Computed values

one N atom replacing one O atom in a-InGaZnO4, charge 0, with N bonded to Ga at 1.90 Å, Zn at 1.91 Å, In at 2.12 Å / r2SCAN meta-GGA (remark: a learned potential made the glass) / Bader charge of that N: -1.13 e